r²SCAN+U predicts that RbPtCrF6 (F-43m) has a largest atomic moment of 2.52 μB, a magnetisation of 0.41 T and a lead of parallel spins over the best other order of 31 meV per magnetic atom.